With HSE06 on r2SCAN geometries, we obtain for an In atom (neighbours O at 2.07, 2.13, 2.13, 2.17 and 2.17 Å; nearest metal Ga at 2.98 Å; 4.66 Å from the defect) at an O vacancy holding one H (charge 0; as H on metal; the missing O was bonded to 2 Ga and 1 Zn; nearest metals Zn at 1.7 Å, Ga at 1.7 Å, Ga at 2.7 Å, Ga at 3.6 Å and In at 3.8 Å) in InGaZnO4 in a low-density amorphous state at 4.75 g/cm³ (remark: a learned potential made the glass; it may ionize in a larger cell; this form is never the stable one in HSE06) a net s spin on the atom (in its PAW sphere) of 0.005 electrons, a net p spin on the atom (in its PAW sphere) of -0.001 electrons and a net d spin on the atom (in its PAW sphere) of 0.000 electrons.